{"compound": "Mg3Al13", "space_group": "Amm2", "system": "neutral Al vacancy (site 7 of 7), 32-atom cell, Mg-rich", "method": "PET-OMat-S (machine-learned potential)", "ΔEf [eV]": 0.65}
{"compound": "VScP2O8", "space_group": "C2/m", "system": "neutral native vanadium interstitial, vs. pure elements, 36 atoms/cell", "method": "vdW-DF2", "remark": "doubtful: it includes the strain energy of another functional's geometry", "ΔEf [eV]": 1.80}
{"compound": "La3Rh2", "space_group": "R-3", "system": "neutral La vacancy (14-fold site), 30-atom cell, Rh-rich", "method": "DFT (PBEsol)", "ΔEf [eV]": 0.09}
{"compound": "ordered AlP0.2As0.2Sb0.6", "space_group": "R3m", "system": "neutral Al vacancy (next to 4 Sb), vs. pure elements, 40 atoms/cell", "method": "PET-MAD-S 1.6 (machine-learned potential)", "ΔEf [eV]": 2.53}
{"compound": "Pt3RhZr2Si4", "space_group": "P-4m2", "system": "neutral Si vacancy (site 3 of 3), vs. pure elements, 40 atoms/cell", "method": "r2SCAN+SOC", "remark": "doubtful: it includes the strain energy of another functional's geometry", "ΔEf [eV]": 3.46}
{"compound": "ZrHf5C3N3", "space_group": "Amm2", "system": "neutral Zr on the Hf site (next to 4 C and 2 N), vs. pure elements, 24 atoms/cell", "method": "r2SCAN+SOC", "remark": "doubtful: it includes the strain energy of another functional's geometry", "ΔEf [eV]": 0.09}
{"compound": "ordered PtS0.75SeTe0.25", "space_group": "Cm", "system": "neutral Se vacancy (site 1 of 4), vs. pure elements, 24 atoms/cell", "method": "DFT (r2SCAN)", "remark": "doubtful: it includes the strain energy of another functional's geometry", "ΔEf [eV]": 1.37}
{"compound": "ZnCoY2", "space_group": "Fm-3m", "system": "neutral Zn on the Y site, vs. pure elements, 32 atoms/cell", "method": "DFT-LDA", "remark": "doubtful: it includes the strain energy of another functional's geometry", "ΔEf [eV]": 1.74}
{"compound": "Ga2CdSiO6", "space_group": "P-3m1", "system": "neutral Ga on the Si site, vs. pure elements, 40 atoms/cell", "method": "DFT (r2SCAN)", "ΔEf [eV]": 1.85}
{"compound": "CdMg3CsAs3", "space_group": "Pmm2", "system": "neutral Mg vacancy (site 1 of 3), vs. pure elements, 32 atoms/cell", "method": "hybrid DFT (HSE06)", "remark": "doubtful: it includes the strain energy of another functional's geometry", "ΔEf [eV]": 3.64}
{"compound": "GeSi5", "space_group": "P-6m2", "system": "neutral Si vacancy (site 4 of 5), 48-atom supercell, Ge-rich conditions", "method": "PET-MAD-S 1.6 (machine-learned potential)", "remark": "doubtful: the cell, or its vacuum, may be too small for this result", "ΔEf [eV]": 3.19}
{"compound": "Al8Cu3Ag2", "space_group": "Cmmm", "system": "neutral Al vacancy (10-fold site), vs. pure elements, 26 atoms/cell", "method": "PET-OMAD-S (machine-learned potential)", "ΔEf [eV]": 1.33}